First-principles data

We ran transition-state theory with Eckart tunneling on r²SCAN-D4//ωB97X-D3(BJ) on the protolytic ligand substitution of Al(CH₃)₂Cl(g) with (CH₃)₂NNH₂(g) that produces Al(CH₃N(CH₃)NH)(CH₃)Cl(g) and releases CH₄(g) (remark: the same calculation in ωB97M-V missed its lab check on rates) and found that its log10 k at 100 °C (high-pressure limit, k in cm³ molecule⁻¹ s⁻¹) is -14.7, its log10 k at 200 °C (high-pressure limit, k in cm³ molecule⁻¹ s⁻¹) is -14.9, its log10 k at 300 °C (high-pressure limit, k in cm³ molecule⁻¹ s⁻¹) is -14.9 and its log10 k at 400 °C (high-pressure limit, k in cm³ molecule⁻¹ s⁻¹) is -15.0. When the homogeneous gas reaction Nb(CH₃)₃Cl₂ + SiF₂ → Nb(SiF₂CH₃)(CH₃)₂Cl₂ (bond insertion) is calculated with transition-state theory with Eckart tunneling on ωB97M-V//ωB97X-D3(BJ) (remark: this method missed its lab check on rates; overstated, as the saddle lies below the reactants; may be far slower at low pressure), the log10 k at 100 °C (high-pressure limit, k in cm³ molecule⁻¹ s⁻¹) is -13.0, the log10 k at 200 °C (high-pressure limit, k in cm³ molecule⁻¹ s⁻¹) is -13.1, the log10 k at 300 °C (high-pressure limit, k in cm³ molecule⁻¹ s⁻¹) is -13.1 and the log10 k at 400 °C (high-pressure limit, k in cm³ molecule⁻¹ s⁻¹) is -13.1. We ran transition-state theory with Eckart tunneling on PW6B95-D3(BJ)//ωB97X-D3(BJ) on the homogeneous gas-phase protolytic reaction between MoO(OH)Cl₃ and H₂O producing MoO(OH)₂Cl₂ and HCl (remark: the same calculation in ωB97M-V missed its lab check on rates) and found that its log10 k at 100 °C (high-pressure limit, k in cm³ molecule⁻¹ s⁻¹) is -15.3, its log10 k at 200 °C (high-pressure limit, k in cm³ molecule⁻¹ s⁻¹) is -15.1, its log10 k at 300 °C (high-pressure limit, k in cm³ molecule⁻¹ s⁻¹) is -14.9 and its log10 k at 400 °C (high-pressure limit, k in cm³ molecule⁻¹ s⁻¹) is -14.7. When the gas-phase oxidative addition Ir(C2H4)(acac) + CH3CH2I → Ir(C2H4)(C2H5)(acac)I (acac: acetylacetonate) is calculated with transition-state theory with Eckart tunneling on ωB97M-V//ωB97X-D3(BJ) (remark: this method missed its lab check on rates; overstated, as the saddle lies below the reactants; may be far slower at low pressure; backside and radical paths weren't searched), the log10 k at 100 °C (high-pressure limit, k in cm³ molecule⁻¹ s⁻¹) is -10.7, the log10 k at 200 °C (high-pressure limit, k in cm³ molecule⁻¹ s⁻¹) is -11.7, the log10 k at 300 °C (high-pressure limit, k in cm³ molecule⁻¹ s⁻¹) is -12.4 and the log10 k at 400 °C (high-pressure limit, k in cm³ molecule⁻¹ s⁻¹) is -12.8. We ran transition-state theory with Eckart tunneling on PBE0-D3(BJ)//ωB97X-D3(BJ) on the protolytic ligand substitution of MoF₅(g) with (CH₃)₂NNH₂(g) that produces Mo(CH₃N(CH₃)NH)F₄(g) and releases HF(g) (remark: the same calculation in ωB97M-V missed its lab check on rates; overstated, as the saddle lies below the reactants) and found that its log10 k at 100 °C (high-pressure limit, k in cm³ molecule⁻¹ s⁻¹) is -9.5, its log10 k at 200 °C (high-pressure limit, k in cm³ molecule⁻¹ s⁻¹) is -9.6, its log10 k at 300 °C (high-pressure limit, k in cm³ molecule⁻¹ s⁻¹) is -10.2 and its log10 k at 400 °C (high-pressure limit, k in cm³ molecule⁻¹ s⁻¹) is -11.0. When the homogeneous gas-phase protolytic reaction between HfI₄ and CH₃SH producing Hf(CH₃S)I₃ and HI is calculated with transition-state theory with Eckart tunneling on r²SCAN-D4//ωB97X-D3(BJ) (remark: the same calculation in ωB97M-V missed its lab check on rates), the log10 k at 100 °C (high-pressure limit, k in cm³ molecule⁻¹ s⁻¹) is -22.4, the log10 k at 200 °C (high-pressure limit, k in cm³ molecule⁻¹ s⁻¹) is -20.6, the log10 k at 300 °C (high-pressure limit, k in cm³ molecule⁻¹ s⁻¹) is -19.3 and the log10 k at 400 °C (high-pressure limit, k in cm³ molecule⁻¹ s⁻¹) is -18.4. When the gas-phase oxidative addition Ru(Me-amd)2(CO) + CH3CH2I → Ru(Me-amd)2(C2H5)I(CO) (Me-amd: N,N'-dimethylacetamidinate) is calculated with transition-state theory with Eckart tunneling on ωB97M-V//ωB97X-D3(BJ) (remark: this method missed its lab check on rates; may be far slower at low pressure; backside and radical paths weren't searched), the log10 k at 100 °C (high-pressure limit, k in cm³ molecule⁻¹ s⁻¹) is -25.3, the log10 k at 200 °C (high-pressure limit, k in cm³ molecule⁻¹ s⁻¹) is -23.4, the log10 k at 300 °C (high-pressure limit, k in cm³ molecule⁻¹ s⁻¹) is -22.0 and the log10 k at 400 °C (high-pressure limit, k in cm³ molecule⁻¹ s⁻¹) is -21.1. When the gas-phase ligand exchange TaBr5 + BCl3 → TaBr4Cl + BBrCl2 is calculated with transition-state theory with Eckart tunneling on PBE0-D3(BJ)//ωB97X-D3(BJ) (remark: not checked against measurements), the log10 k at 100 °C (high-pressure limit, k in cm³ molecule⁻¹ s⁻¹) is -16.3, the log10 k at 200 °C (high-pressure limit, k in cm³ molecule⁻¹ s⁻¹) is -16.0, the log10 k at 300 °C (high-pressure limit, k in cm³ molecule⁻¹ s⁻¹) is -15.8 and the log10 k at 400 °C (high-pressure limit, k in cm³ molecule⁻¹ s⁻¹) is -15.7. We ran transition-state theory with Eckart tunneling on ωB97M-V//ωB97X-D3(BJ) on the gas-phase ligand exchange Zr(N(CH₃)₂)4 + BH₃ → ZrH(N(CH₃)₂)3 + BH₂N(CH₃)₂ (remark: not checked against measurements; in ωB97M-V at 300 °C it's limited by collisions, so only an upper bound; a lower saddle may exist; overstated, as the saddle lies below the reactants; the pair may be trapped as a complex) and found that its log10 k at 100 °C (high-pressure limit, k in cm³ molecule⁻¹ s⁻¹) is -9.2, its log10 k at 200 °C (high-pressure limit, k in cm³ molecule⁻¹ s⁻¹) is -9.2, its log10 k at 300 °C (high-pressure limit, k in cm³ molecule⁻¹ s⁻¹) is -9.1 and its log10 k at 400 °C (high-pressure limit, k in cm³ molecule⁻¹ s⁻¹) is -9.1. We ran transition-state theory with Eckart tunneling on r²SCAN-D4//ωB97X-D3(BJ) (ωB97X-V for some structures) on the gas-phase oxygen transfer MoCp(CO)(NO) + N2O → MoOCp(CO)(NO) + N2 (remark: the same calculation in ωB97M-V missed its lab check on rates; overstated, as the saddle lies below the reactants; a far lower saddle may exist) and found that its log10 k at 100 °C (high-pressure limit, k in cm³ molecule⁻¹ s⁻¹) is -10.9, its log10 k at 200 °C (high-pressure limit, k in cm³ molecule⁻¹ s⁻¹) is -11.6, its log10 k at 300 °C (high-pressure limit, k in cm³ molecule⁻¹ s⁻¹) is -12.0 and its log10 k at 400 °C (high-pressure limit, k in cm³ molecule⁻¹ s⁻¹) is -12.2. We ran transition-state theory with Eckart tunneling on PBE0-D3(BJ)//ωB97X-D3(BJ) on the gas-phase protolysis NbClF4 + HCl → NbCl2F3 + HF (remark: the same calculation in ωB97M-V missed its lab check on rates) and found that its log10 k at 100 °C (high-pressure limit, k in cm³ molecule⁻¹ s⁻¹) is -17.0, its log10 k at 200 °C (high-pressure limit, k in cm³ molecule⁻¹ s⁻¹) is -16.3, its log10 k at 300 °C (high-pressure limit, k in cm³ molecule⁻¹ s⁻¹) is -15.7 and its log10 k at 400 °C (high-pressure limit, k in cm³ molecule⁻¹ s⁻¹) is -15.3. We ran transition-state theory with Eckart tunneling on PW6B95-D3(BJ)//ωB97X-D3(BJ) on the homogeneous gas-phase protolytic reaction between SiH₂I₂ and (CH₃)₃CNH₂ producing SiH₂INHC(CH₃)₃ and HI (remark: the same calculation in ωB97M-V missed its lab check on rates) and found that its log10 k at 100 °C (high-pressure limit, k in cm³ molecule⁻¹ s⁻¹) is -15.9, its log10 k at 200 °C (high-pressure limit, k in cm³ molecule⁻¹ s⁻¹) is -15.8, its log10 k at 300 °C (high-pressure limit, k in cm³ molecule⁻¹ s⁻¹) is -15.7 and its log10 k at 400 °C (high-pressure limit, k in cm³ molecule⁻¹ s⁻¹) is -15.6. When the gas-phase addition pathway from RuOF₄ + H₂S to Ru(OH)(SH)F₄ is calculated with transition-state theory with Eckart tunneling on PW6B95-D3(BJ)//ωB97X-D3(BJ) (remark: not checked against measurements; spin-contaminated; needs a change of spin, so may be far slower; another path, which needs no crossing of spins, may set the rate; a far lower saddle may exist; may be far slower at low pressure), the base-10 logarithm of the bimolecular rate constant in cm³ molecule⁻¹ s⁻¹ for the triplet path at 100 °C in the high-pressure limit is -23.2, the base-10 logarithm of the bimolecular rate constant in cm³ molecule⁻¹ s⁻¹ for the triplet path at 200 °C in the high-pressure limit is -21.1, the base-10 logarithm of the bimolecular rate constant in cm³ molecule⁻¹ s⁻¹ for the triplet path at 300 °C in the high-pressure limit is -19.6 and the base-10 logarithm of the bimolecular rate constant in cm³ molecule⁻¹ s⁻¹ for the triplet path at 400 °C in the high-pressure limit is -18.4. We ran transition-state theory with Eckart tunneling on PBE0-D3(BJ)//ωB97X-D3(BJ) on the gas-phase protolysis WHCp2I + HI → WCp2I2 + H2 (remark: the same calculation in ωB97M-V missed its lab check on rates) and found that its log10 k at 100 °C (high-pressure limit, k in cm³ molecule⁻¹ s⁻¹) is -28.8, its log10 k at 200 °C (high-pressure limit, k in cm³ molecule⁻¹ s⁻¹) is -25.4, its log10 k at 300 °C (high-pressure limit, k in cm³ molecule⁻¹ s⁻¹) is -23.2 and its log10 k at 400 °C (high-pressure limit, k in cm³ molecule⁻¹ s⁻¹) is -21.6. When the bimolecular gas-phase exchange SiHCl₃ + BBr₃ → SiHBrCl₂ + BBr₂Cl is calculated with transition-state theory with Eckart tunneling on PBE0-D3(BJ)//ωB97X-D3(BJ) (remark: not checked against measurements), the log10 k at 100 °C (high-pressure limit, k in cm³ molecule⁻¹ s⁻¹) is -30.5, the log10 k at 200 °C (high-pressure limit, k in cm³ molecule⁻¹ s⁻¹) is -27.2, the log10 k at 300 °C (high-pressure limit, k in cm³ molecule⁻¹ s⁻¹) is -25.1 and the log10 k at 400 °C (high-pressure limit, k in cm³ molecule⁻¹ s⁻¹) is -23.5. When the gas-phase protolysis Pt(MeCp)(CH3)(NH2)2 + NH3 → Pt(MeCp)(NH2)3 + CH4 is calculated with transition-state theory with Eckart tunneling on r²SCAN-D4//ωB97X-D3(BJ) (remark: the same calculation in ωB97M-V missed its lab check on rates), the log10 k at 100 °C (high-pressure limit, k in cm³ molecule⁻¹ s⁻¹) is -37.0, the log10 k at 200 °C (high-pressure limit, k in cm³ molecule⁻¹ s⁻¹) is -32.4, the log10 k at 300 °C (high-pressure limit, k in cm³ molecule⁻¹ s⁻¹) is -29.2 and the log10 k at 400 °C (high-pressure limit, k in cm³ molecule⁻¹ s⁻¹) is -26.9. When the gas-phase protolysis ReCl5 + CH3OH → Re(CH3O)Cl4 + HCl is calculated with transition-state theory with Eckart tunneling on PBE0-D3(BJ)//ωB97X-D3(BJ) (remark: the same calculation in ωB97M-V missed its lab check on rates; strong spin-orbit coupling is left out), the log10 k at 100 °C (high-pressure limit, k in cm³ molecule⁻¹ s⁻¹) is -14.3, the log10 k at 200 °C (high-pressure limit, k in cm³ molecule⁻¹ s⁻¹) is -14.2, the log10 k at 300 °C (high-pressure limit, k in cm³ molecule⁻¹ s⁻¹) is -14.1 and the log10 k at 400 °C (high-pressure limit, k in cm³ molecule⁻¹ s⁻¹) is -14.0. We ran transition-state theory with Eckart tunneling on PW6B95-D3(BJ)//ωB97X-D3(BJ) on the gas-phase protolysis Ru(NH2)Cl3 + NH3 → Ru(NH2)2Cl2 + HCl (remark: the same calculation in ωB97M-V missed its lab check on rates; the pair may be trapped as a complex) and found that its log10 k at 100 °C (high-pressure limit, k in cm³ molecule⁻¹ s⁻¹) is -16.1, its log10 k at 200 °C (high-pressure limit, k in cm³ molecule⁻¹ s⁻¹) is -15.6, its log10 k at 300 °C (high-pressure limit, k in cm³ molecule⁻¹ s⁻¹) is -15.2 and its log10 k at 400 °C (high-pressure limit, k in cm³ molecule⁻¹ s⁻¹) is -14.9. When the VCl₃ + CH₃Cl abstraction channel of the gas-phase VCl₄ + CH₃ reaction is calculated with transition-state theory with Eckart tunneling on PW6B95-D3(BJ)//ωB97X-D3(BJ) (remark: not checked against measurements), the log10 k at 100 °C (high-pressure limit, k in cm³ molecule⁻¹ s⁻¹) is -11.7, the log10 k at 200 °C (high-pressure limit, k in cm³ molecule⁻¹ s⁻¹) is -11.7, the log10 k at 300 °C (high-pressure limit, k in cm³ molecule⁻¹ s⁻¹) is -11.7 and the log10 k at 400 °C (high-pressure limit, k in cm³ molecule⁻¹ s⁻¹) is -11.7. We ran transition-state theory with Eckart tunneling on PBE0-D3(BJ)//ωB97X-D3(BJ) on the gas-phase CpH-elimination reaction Ir(cod)Cp + HCOOH → Ir(HCOO)(cod) + CpH (cod: 1,5-cyclooctadiene) (remark: the same calculation in ωB97M-V missed its lab check on rates; part of the path wasn't followed, so the barrier may be higher) and found that its log10 k at 100 °C (high-pressure limit, k in cm³ molecule⁻¹ s⁻¹) is -28.7, its log10 k at 200 °C (high-pressure limit, k in cm³ molecule⁻¹ s⁻¹) is -25.8, its log10 k at 300 °C (high-pressure limit, k in cm³ molecule⁻¹ s⁻¹) is -23.9 and its log10 k at 400 °C (high-pressure limit, k in cm³ molecule⁻¹ s⁻¹) is -22.6. When the gas-phase protolysis MoHCp(CO)3 + HCl → MoCpCl(CO)3 + H2 is calculated with transition-state theory with Eckart tunneling on PBE0-D3(BJ)//ωB97X-D3(BJ) (remark: the same calculation in ωB97M-V missed its lab check on rates), the log10 k at 100 °C (high-pressure limit, k in cm³ molecule⁻¹ s⁻¹) is -33.1, the log10 k at 200 °C (high-pressure limit, k in cm³ molecule⁻¹ s⁻¹) is -28.8, the log10 k at 300 °C (high-pressure limit, k in cm³ molecule⁻¹ s⁻¹) is -25.9 and the log10 k at 400 °C (high-pressure limit, k in cm³ molecule⁻¹ s⁻¹) is -23.9. We ran transition-state theory with Eckart tunneling on PBE0-D3(BJ)//ωB97X-D3(BJ) on the gas-phase addition MoOCl4 + SiH3N(CH3)2 → Mo(N(CH3)2)(SiH3O)Cl4 (remark: not checked against measurements; may be far slower at low pressure) and found that its log10 k at 100 °C (high-pressure limit, k in cm³ molecule⁻¹ s⁻¹) is -26.2, its log10 k at 200 °C (high-pressure limit, k in cm³ molecule⁻¹ s⁻¹) is -24.1, its log10 k at 300 °C (high-pressure limit, k in cm³ molecule⁻¹ s⁻¹) is -22.7 and its log10 k at 400 °C (high-pressure limit, k in cm³ molecule⁻¹ s⁻¹) is -21.7. When the Ti(CH₂)Cl₃ + CH₄ abstraction channel of the gas-phase Ti(CH₃)Cl₃ + CH₃ reaction is calculated with transition-state theory with Eckart tunneling on CCSD(T)//ωB97X-D3(BJ) (remark: not checked against measurements; its basis overbinds saddles with such heavy atoms, so the barrier is probably too low), the log10 k at 100 °C (high-pressure limit, k in cm³ molecule⁻¹ s⁻¹) is -17.5, the log10 k at 200 °C (high-pressure limit, k in cm³ molecule⁻¹ s⁻¹) is -16.7, the log10 k at 300 °C (high-pressure limit, k in cm³ molecule⁻¹ s⁻¹) is -16.1 and the log10 k at 400 °C (high-pressure limit, k in cm³ molecule⁻¹ s⁻¹) is -15.6. We ran transition-state theory with Eckart tunneling on CCSD(T)//ωB97X-D3(BJ) (ωB97X-V for some structures) on the formation of RuH(C₆H₆)F from Ru(C₆H₆) and HF by gas-phase oxidative addition (remark: the same calculation in ωB97M-V missed its lab check on rates; needs a change of spin, so may be far slower; may be far slower at low pressure; a path in another spin may be far faster; its basis overbinds saddles with such heavy atoms, so the barrier is probably too low) and found that its base-10 logarithm of the bimolecular rate constant in cm³ molecule⁻¹ s⁻¹ for the triplet path at 100 °C in the high-pressure limit is -15.8, its base-10 logarithm of the bimolecular rate constant in cm³ molecule⁻¹ s⁻¹ for the triplet path at 200 °C in the high-pressure limit is -14.8, its base-10 logarithm of the bimolecular rate constant in cm³ molecule⁻¹ s⁻¹ for the triplet path at 300 °C in the high-pressure limit is -14.1 and its base-10 logarithm of the bimolecular rate constant in cm³ molecule⁻¹ s⁻¹ for the triplet path at 400 °C in the high-pressure limit is -13.6. We ran transition-state theory with Eckart tunneling on PBE0-D3(BJ)//ωB97X-D3(BJ) on the gas-phase protolysis MoHCp(CO)3 + HCOOH → Mo(HCOO)Cp(CO)3 + H2 (remark: the same calculation in ωB97M-V missed its lab check on rates) and found that its log10 k at 100 °C (high-pressure limit, k in cm³ molecule⁻¹ s⁻¹) is -39.5, its log10 k at 200 °C (high-pressure limit, k in cm³ molecule⁻¹ s⁻¹) is -34.2, its log10 k at 300 °C (high-pressure limit, k in cm³ molecule⁻¹ s⁻¹) is -30.7 and its log10 k at 400 °C (high-pressure limit, k in cm³ molecule⁻¹ s⁻¹) is -28.1. When the gas-phase oxidative addition RhH(PF3)3 + SiH2Cl2 → RhH(SiH2Cl)Cl(PF3)3 is calculated with transition-state theory with Eckart tunneling on PBE0-D3(BJ)//ωB97X-D3(BJ) (remark: the same calculation in ωB97M-V missed its lab check on rates; may be far slower at low pressure), the log10 k at 100 °C (high-pressure limit, k in cm³ molecule⁻¹ s⁻¹) is -19.7, the log10 k at 200 °C (high-pressure limit, k in cm³ molecule⁻¹ s⁻¹) is -19.0, the log10 k at 300 °C (high-pressure limit, k in cm³ molecule⁻¹ s⁻¹) is -18.5 and the log10 k at 400 °C (high-pressure limit, k in cm³ molecule⁻¹ s⁻¹) is -18.1. When the CrO₂Cl + SiH₃Cl abstraction channel of the gas-phase CrO₂Cl₂ + SiH₃ reaction is calculated with transition-state theory with Eckart tunneling on PBE0-D3(BJ)//ωB97X-D3(BJ) (remark: not checked against measurements; overstated, as the saddle lies below the reactants), the log10 k at 100 °C (high-pressure limit, k in cm³ molecule⁻¹ s⁻¹) is -9.8, the log10 k at 200 °C (high-pressure limit, k in cm³ molecule⁻¹ s⁻¹) is -10.4, the log10 k at 300 °C (high-pressure limit, k in cm³ molecule⁻¹ s⁻¹) is -10.7 and the log10 k at 400 °C (high-pressure limit, k in cm³ molecule⁻¹ s⁻¹) is -11.0. When the gas-phase ligand exchange RuCl4 + SiH2I2 → RuCl3I + SiH2ClI is calculated with transition-state theory with Eckart tunneling on r²SCAN-D4//ωB97X-D3(BJ) (remark: not checked against measurements; a ground state's spin is unsure; part of the path wasn't followed, so the barrier may be higher), the log10 k at 100 °C (high-pressure limit, k in cm³ molecule⁻¹ s⁻¹) is -23.1, the log10 k at 200 °C (high-pressure limit, k in cm³ molecule⁻¹ s⁻¹) is -21.3, the log10 k at 300 °C (high-pressure limit, k in cm³ molecule⁻¹ s⁻¹) is -20.2 and the log10 k at 400 °C (high-pressure limit, k in cm³ molecule⁻¹ s⁻¹) is -19.3. We ran transition-state theory with Eckart tunneling on PBE0-D3(BJ)//ωB97X-D3(BJ) on the gas-phase protolysis B(CH3)(OCH3)2 + CH3OH → B(OCH3)3 + CH4 (remark: the same calculation in ωB97M-V missed its lab check on rates) and found that its log10 k at 100 °C (high-pressure limit, k in cm³ molecule⁻¹ s⁻¹) is -32.6, its log10 k at 200 °C (high-pressure limit, k in cm³ molecule⁻¹ s⁻¹) is -29.0, its log10 k at 300 °C (high-pressure limit, k in cm³ molecule⁻¹ s⁻¹) is -26.5 and its log10 k at 400 °C (high-pressure limit, k in cm³ molecule⁻¹ s⁻¹) is -24.7. When the gas-phase protolysis InCp + HBr → InBr + CpH is calculated with transition-state theory with Eckart tunneling on PBE0-D3(BJ)//ωB97X-D3(BJ) (remark: the same calculation in ωB97M-V missed its lab check on rates), the log10 k at 100 °C (high-pressure limit, k in cm³ molecule⁻¹ s⁻¹) is -14.8, the log10 k at 200 °C (high-pressure limit, k in cm³ molecule⁻¹ s⁻¹) is -14.4, the log10 k at 300 °C (high-pressure limit, k in cm³ molecule⁻¹ s⁻¹) is -14.1 and the log10 k at 400 °C (high-pressure limit, k in cm³ molecule⁻¹ s⁻¹) is -13.9. We ran transition-state theory with Eckart tunneling on CCSD(T)//ωB97X-D3(BJ) on the homogeneous gas-phase protolytic reaction between TaHCl₄ and H₂ producing TaH₂Cl₃ and HCl (remark: the same calculation in ωB97M-V missed its lab check on rates; its basis overbinds saddles with such heavy atoms, so the barrier is probably too low) and found that its log10 k at 100 °C (high-pressure limit, k in cm³ molecule⁻¹ s⁻¹) is -30.9, its log10 k at 200 °C (high-pressure limit, k in cm³ molecule⁻¹ s⁻¹) is -26.8, its log10 k at 300 °C (high-pressure limit, k in cm³ molecule⁻¹ s⁻¹) is -24.1 and its log10 k at 400 °C (high-pressure limit, k in cm³ molecule⁻¹ s⁻¹) is -22.3. We ran transition-state theory with Eckart tunneling on ωB97M-V//ωB97X-D3(BJ) on the gas-phase protolysis ScCp2Cl + HCl → ScCpCl2 + CpH (remark: this method missed its lab check on rates) and found that its log10 k at 100 °C (high-pressure limit, k in cm³ molecule⁻¹ s⁻¹) is -16.1, its log10 k at 200 °C (high-pressure limit, k in cm³ molecule⁻¹ s⁻¹) is -15.6, its log10 k at 300 °C (high-pressure limit, k in cm³ molecule⁻¹ s⁻¹) is -15.3 and its log10 k at 400 °C (high-pressure limit, k in cm³ molecule⁻¹ s⁻¹) is -15.0.